Simulation summary

We ran r2SCAN meta-GGA on SmNi2Sb2 (P4/nmm) (remark: 4f moments left out) and found that its net spin moment is 0.00 μB per atom.